Simulation summary

Q: What does DD-r2SCAN give for a Ti dopant on a Zn site (Ti_Zn) in zinc-blende ZnSe [No. 216] (net spin 0 μB at charge +2 and 1 μB at charge +1)?
A: The transition level above valence band (+2/+1) is 0.46 eV and the transition level below conduction band (+2/+1) is 2.35 eV.

Q: What does HSE06 on r2SCAN geometries give for an In atom (neighbours O at 2.03, 2.03, 2.13, 2.27 and 2.35 Å; nearest metal Zn at 3.08 Å; 3.29 Å from the defect) at an O vacancy holding one H (charge 0; as H on metal; the missing O was bonded to 2 In and 1 Ga; nearest metals Ga at 2.0 Å, In at 2.3 Å, In at 2.9 Å, Ga at 3.0 Å and In at 3.5 Å) in low-density amorphous InGaZnO4 (5.24 g/cm³) (remark: not checked against measurements; a learned potential made the glass; it may ionize in a larger cell; this method's Ga and In couplings were 30 to 70% too small in two measured radicals; the isotropic part lacks core polarization; this form is never the stable one in HSE06)?
A: The isotropic ¹¹⁵In hyperfine coupling is 330 MHz, the principal ¹¹⁵In hyperfine value (smallest in size) is 323 MHz, the principal ¹¹⁵In hyperfine value (middle in size) is 324 MHz and the principal ¹¹⁵In hyperfine value (largest in size) is 342 MHz.

Q: What does r2SCAN+rVV10//rev-vdW-DF2 give for the reaction Ru(hfac)2(CO)2* → Ru(hfac)2(CO)* + CO* on Ru(0001) precovered with 23.9 B per nm² (1.59 nm² cell, hfac: hexafluoroacetylacetonate) (remark: the same calculation in rev-vdW-DF2 missed its lab check on clean surfaces' barriers; the barrier may be too high, as the path starts above the reactants' lowest state; the search may have missed a lower arrangement of the layer)?
A: The activation barrier from the adsorbed reactant is 1.53 eV, the energy of the transition state relative to the gas-phase reactant is 0.17 eV and the energy of the transition state less that on the clean surface, both relative to the gas is 4.15 eV.

Q: What does PBEsol on HSE06 geometries give for interstitial W in wurtzite GaN [P63mc] (charge +2, spin 1, about Cs symmetry, nucleus: W with 4 N at 1.96 to 2.54 Å and 1 Ga at 2.38 Å, part of the defect and with the most spin) (remark: transition-metal guests' couplings missed their lab check; the orbital term is left out, and may be large; the isotropic part lacks core polarization)?
A: The axial ¹⁸³W hyperfine coupling b (A∥ = a + 2b) is 14.5 MHz.

Q: What does r2SCAN with a full core hole give for an O atom (neighbours Ga at 1.78 Å (which has 4 O), Ga at 1.85 Å (5 O), Ga at 2.03 Å (5 O)) in amorphous In-Ga mixed oxide with a molar In-to-Ga ratio of 1:5 (defect-free, quenched sample 3, 1 eV broadening, energy scale calibrated to ZnO's measured peak) (remark: such values missed their lab check; a learned potential made the glass)?
A: The onset of the O K-edge absorption (where the cross-section reaches 0.25 Mb) is 532.67 eV, the centroid of the O K-edge absorption (over 528 to 548 eV) is 539.01 eV, the peak energy of the O K-edge absorption (1st of 4 peaks) is 535.2 eV, the peak energy of the O K-edge absorption (2nd of 4 peaks) is 537.6 eV, the peak energy of the O K-edge absorption (3rd of 4 peaks) is 540.8 eV and the peak energy of the O K-edge absorption (4th of 4 peaks) is 545.0 eV.

Q: What does ωB97M-V/SMD//B3LYP-D4 with no outer waters give for the aqueous conversion of [Ce(C5H7O2)(OH)(H2O)6]²⁺ (tricapped trigonal prismatic, singlet, ligand bound by 2 carbonyl O) to [Ce(C5H7O2)(OH)(H2O)5]²⁺ (dodecahedral, singlet, ligand bound by 2 carbonyl O) (balanced by liquid water; ligand, in any protonation state: acetylacetonate) (remark: not checked against measurements)?
A: The standard Gibbs energy change at 25 °C is -9.2 kJ/mol.

Q: What does r2SCAN molecular dynamics give for the recoil ejection of Cl from the surface of (111) face of silicon with one chlorine atom bonded to each outermost atom (kick 50° from the outward normal at a random open azimuth to the Cl atom, which has 1 Cl-Si bond to the surface and is outermost, 1.15 nm² cell at 0 K, one trajectory after a recoil of 6.139 eV)?
A: The force pulling the Cl back (at 16.07 fs) is 2.53 eV/Å, the force pulling the Cl back (at 39.5 fs) is 0.80 eV/Å, the force pulling the Cl back (at 69.51 fs) is -0.10 eV/Å, the force pulling the Cl back (at 100.42 fs) is 0.03 eV/Å, the force pulling the Cl back (at 128.14 fs) is 0.06 eV/Å and the force pulling the Cl back (at 155.96 fs) is 0.06 eV/Å.

Q: What does DD-r2SCAN give for a Cu dopant on a Sn site (Cu_Sn) in rutile stannic oxide (net spin 3 μB at charge 0 and 2 μB at charge -1) (remark: the spin is unsure; such values missed their lab check)?
A: The vertical emission energy if radiative (electron capture at charge 0) is 1.34 eV, the vertical photoionization energy (electron release from charge -1) is 3.66 eV, the vertical emission energy if radiative (hole capture at charge -1) is 0.33 eV and the vertical photoionization energy (hole release from charge 0) is 2.64 eV.

Q: What does transition-state theory on PBEsol give for a single Al adatom at an A step (with a square microfacet) of Zr(0001) (remark: the same calculation in r2SCAN+rVV10 missed its lab check on barriers; the prefactor is assumed, and may be tenfold off; only a scale, as the barrier is under 3 kT)?
A: The rate per path of descending the step by exchange (250 °C) is 3.6e+11 s⁻¹ and the rate per path of descending the step by exchange (400 °C) is 6.1e+11 s⁻¹.

Task: estimate the transition-state theory with Eckart tunneling on PW6B95-D3(BJ)//ωB97X-D3(BJ) result for the reaction of Nb(CH3O)Cl4 with CH3OH to form Nb(CH3O)2Cl3 and HCl in the gas phase (remark: the same calculation in ωB97M-V missed its lab check on rates; overstated, as the saddle lies below the reactants).
Answer: log10 of the rate constant in cm³ molecule⁻¹ s⁻¹ (100 °C, high-pressure limit) -14.7, log10 of the rate constant in cm³ molecule⁻¹ s⁻¹ (200 °C, high-pressure limit) -14.7, log10 of the rate constant in cm³ molecule⁻¹ s⁻¹ (300 °C, high-pressure limit) -14.7 and log10 of the rate constant in cm³ molecule⁻¹ s⁻¹ (400 °C, high-pressure limit) -14.6

Q: What does LAK on r2SCAN geometries give for an In atom (bonded to 5 O; 2.92 Å from the defect) at interstitial H (charge +1; as a hydroxyl; nearest metals Ga at 2.5 Å, In at 2.6 Å, In at 2.9 Å, In at 3.0 Å and In at 3.1 Å) in amorphous In-Ga mixed oxide with a molar In-to-Ga ratio of 3:1 (remark: such values missed their lab check, which had only other elements; a learned potential made the glass)?
A: The quadrupole coupling C_Q of ¹¹⁵In is 133 MHz.

Q: What does HSE give for a Ta dopant on a Hf site next to a Sc dopant on a Hf site (Ta_Hf–Sc_Hf) in HZO [No. 7] (polar orthorhombic phase, Hf and Zr in alternate (001) planes, charge -1, spin 1/2, about C1 symmetry, nucleus: Hf with 7 O at 2.04 to 2.27 Å, 3.79 Å from the atom with the most spin) (remark: hardly checked against measurements for such a metal; the isotropic part lacks core polarization)?
A: The principal ¹⁷⁷Hf hyperfine value (smallest in size) is 1.76 MHz, the principal ¹⁷⁷Hf hyperfine value (middle in size) is 1.95 MHz and the principal ¹⁷⁷Hf hyperfine value (largest in size) is 2.88 MHz.

Task: estimate the HSE result for a Co interstitial defect (Co_i) in PZT 50/50 [No. 160] (with the pure elements as reservoirs) (remark: a lower state may be missing; a hybrid suits this metal reservoir poorly; not checked against measurements).
Answer: formation energy with Fermi level at valence band top (charge -1) 5.50 eV

Task: estimate the HSE result for a H interstitial defect next to a C dopant on a B site (H_i–C_B) in zinc-blende boron nitride (charge +1, spin 1/2, about C3v symmetry, nucleus: N with 1 H at 1.04 Å and 3 B at 1.53 Å, 2.31 Å from the atom with the most spin).
Answer: net p spin on the atom (in its PAW sphere) 0.171 electrons

Task: estimate the ωB97M-V without VV10//ωB97X-D3(BJ) result for gaseous MgCp2(OH2) (name: aquabis(cyclopentadienyl)magnesium).
Answer: dipole moment 4.07 D

Task: estimate the rev-vdW-DF2//r2SCAN+rVV10 result for the etch step (*Ge)GeCl3 + H(g) → *Ge• + GeHCl3(g) (H• breaking the last Ge-Ge back bond) on Ge(111) terminated with one H per outermost Ge atom (1.25 nm² cell) (remark: not checked against measurements).
Answer: adsorption energy before reaction (negative if bound) -0.04 eV and reaction energy (from the separated reactants to the separated products, at the best site found) -0.76 eV

Task: estimate the r²SCAN result for an In atom (bonded to 5 O; 2.60 Å from the defect) at an O vacancy holding two H (charge +2; as one H on metal and a hydroxyl; the missing O was bonded to 4 In; nearest metals In at 2.1 Å, In at 2.3 Å, In at 2.3 Å, In at 2.7 Å and Zn at 3.7 Å) in amorphous In-Zn mixed oxide with a molar In-to-Zn ratio of 2:1 (remark: not checked against measurements; a learned potential made the glass; without the cell's charged background, about 0.2 eV higher per unit of positive charge; with the core hole its sign may differ).
Answer: initial-state In 1s binding-energy shift (relative to its element's mean in the defect-free film) 0.15 eV and initial-state In 1s binding-energy shift (relative to the same atom without the defect) 0.24 eV

Task: estimate the rev-vdW-DF2 result for the reaction CH3CH(CH3)CH3* → CH3CH(CH2)CH3* + H* on Al/Cu-terminated η2-CuAl(001) (axes b < c < a) (remark: not checked against measurements).
Answer: reaction energy (each species adsorbed separately) -0.01 eV

Q: What does ωB97M-V//ωB97X-D3(BJ) give for the gas-phase dissociative ionization e⁻ + SiMe2(SMe) → SiMe2 + SMe⁺ (rearranged) + 2 e⁻ (remark: not checked against measurements)?
A: The thermochemical threshold energy at 0 K is 10.42 eV.

Q: What does HSE give for a P-substituted Si dangling-bond center (two C and one N back-bond neighbors) near the interface of nitrided SiO₂ with the (11-20) face of 4H-SiC (0.7 Å into the 4H-SiC from interface 2) (remark: one site in one model)?
A: The net spin moment (charge state +2) is 0.00 μB, the length of the P atom's shortest bond, to N (charge state +2) is 1.622 Å and the intrinsic atomic orbital (IAO) charge of the P atom (charge state +2) is 1.40 e.

Task: estimate the r2SCAN+rVV10 result for the band of the bend of CH bonded to two C and Rh (the 5th highest in wavenumber of 6 such; 2 modes per cell) at the reacting site before the step C5H5* + H* → CpH (earlier: CpH dissociates at a bond to H) on uncovered (111) face of rhodium (1.0 nm² cell) (remark: such values missed their lab check in r2SCAN+rVV10).
Answer: harmonic wavenumber of the band's lowest mode 897 cm-1 and harmonic wavenumber of the band's highest mode 901 cm-1

Q: What does r2SCAN on r2SCAN+rVV10 geometries give for a C atom (in C12H33N4Zr; bonded to 3 H and C; C-C 1.52 Å; one of 3 alike) of reacted Zr(NEtMe)4 (turned into C12H33N4Zr (with H from the slab, on O)) on amorphous Al2O3 with 7.2 OH per nm² (coverage 0.45 per nm²) (remark: one small patch, and a learned potential made the glass; the surface is metastable, as it has a lower form; other products may be lower)?
A: The Bader charge of C (ground state) is 0.10 e, the Bader charge of C (with the core hole, counting its charge) is -1.07 e, the adsorbate's gain of Bader electrons with the core hole (which overstates the charge transfer) is 0.04 and the range of the initial-state C 1s shifts over the like atoms (highest less lowest) is 0.15 eV.

Task: estimate the ωB97M-V//ωB97X-D3(BJ) result for the reactant complex of the gas-phase protolysis Ir(hfac)(CO)2 + HCOOH → Ir(HCOO)(CO)2 + Hhfac (singlet; Hhfac: hexafluoroacetylacetone (enol), hfac: hexafluoroacetylacetonate) (remark: not checked against measurements).
Answer: enthalpy at 298 K relative to the separated reactants 0.6 kJ/mol

Task: estimate the HISS result for In substituting for As near the interface between HfO2 and In-terminated InAs(001) (1.1 Å into the InAs from interface 2, the lower cation-terminated (001) face of InAs against HfO2, at a site bonded to 4 In) (remark: one site in one model; shallow levels aren't counted; includes a wider rearrangement of the stack).
Answer: stable charge with the Fermi level at the VBM of InAs 4 e and stable charge with the Fermi level at the CBM of InAs 0.00 e

Task: estimate the r²SCAN result for an In atom (bonded to 6 O at 2.14 to 2.38 Å) in In2O3 in the amorphous state (defect-free, quenched sample 7) (remark: such values missed their lab check, which had only other elements; a learned potential made the glass).
Answer: quadrupole coupling C_Q of ¹¹⁵In 137 MHz and field-gradient asymmetry η 0.71

Task: estimate the r2SCAN on PBEsol geometries result for disorder due to antisite defects in vanadium trialuminide [No. 139] (D022 structure, long-range order parameter 0.75, where 1 is ordered and 0 random, begun with parallel moments) (remark: this functional tends to overestimate metals' moments).
Answer: density of states at the Fermi level 0.40 states/(eV atom) and energy above the perfect crystal 0.124 eV/atom

Task: estimate the r²SCAN result for a free-standing 3.02 nm thick (0001) film of MoP [P-6m2] (19 atomic layers, both faces Mo-terminated, with 5.5 O atoms/nm² adsorbed in an ordered layer on the top face) (remark: not checked against measurements).
Answer: adsorption energy per O atom (against ½ O2, negative if bound, without zero-point energy) -4.30 eV

Q: What does r2SCAN+rVV10 give for Al-substituted anatase TiO2 with 2 Al on the Ti sublattice and 1 vacancy on the O sublattice per 32 f.u. (lowest arrangement found, stress-free, space group C2/m, the ideal anatase cell's axes a ≤ b) (remark: this method missed its lab check)?
A: The soft-mode frequency along a is 234 cm-1, the soft-mode frequency along b is 239 cm-1, the soft-mode frequency along c is 338 cm-1, the soft-mode share of the ionic permittivity along a is 0.10, the soft-mode share of the ionic permittivity along b is 0.11 and the soft-mode share of the ionic permittivity along c is 0.16.

Task: estimate the HISS result for a F dopant on an As site (F_As) in ZB gallium(III) arsenide (net spin 1 μB at charge +1 and 0 μB at charge 0) (remark: one charge is never the lowest (negative U); it has rearranged away from the named sites; from an extrapolated curve; such values missed their lab check).
Answer: relaxation energy (charge +1, from the geometry of charge 0) 0.99 eV

Task: estimate the r²SCAN result for HfB2 [P6/mmm] (AlB2-type structure, in tension along [10-10], other stresses relaxed).
Answer: distance between the B-B neighbours that the load stretches most (at 0% tensile strain) 1.811 Å, distance between the B-B neighbours that the load stretches most (at 1% tensile strain) 1.830 Å, distance between the B-B neighbours that the load stretches most (at 2.5% tensile strain) 1.863 Å, distance between the B-B neighbours that the load stretches most (at 5% tensile strain) 1.924 Å, distance between the B-B neighbours that the load stretches most (at 7.5% tensile strain) 2.006 Å and distance between the B-B neighbours that the load stretches most (at 10% tensile strain) 2.111 Å

Task: estimate the r2SCAN on HSE06 geometries result for a Te dopant on an O site (Te_O) in wurtzite zinc(II) oxide (charge +1, spin 1/2, about C1 symmetry, nucleus: O with 4 Zn at 1.95 to 1.99 Å, 3.42 Å from the atom with the most spin).
Answer: quadrupole coupling eQVzz/h of ¹⁷O -1.04 MHz and net spin on the atom (in its Voronoi cell) 0.039 electrons

Task: estimate the result of a mean-field microkinetic model on rev-vdW-DF2 (worse than guessing on published processes) for thermal atomic layer deposition of MoSi2 on the Si-terminated (10-11) surface of hexagonal MoSi2 using Mo(PF3)6 followed by SiH3CH3 (doses: 10 Pa for 2 s then 100 Pa for 10 s, with 5 s purges) (remark: this model missed its lab check; saturation is unsure, as dense layers rebuild the surface; no growth of MoSi2, with solid C favoured; that may be false, as this functional puts deposition too far uphill).
Answer: net Mo growth per cycle (300 °C) 0.00 atoms/nm², net Si growth per cycle (300 °C) 0.00 atoms/nm², net Mo growth per cycle (400 °C) 0.00 atoms/nm² and net Si growth per cycle (400 °C) 0.00 atoms/nm²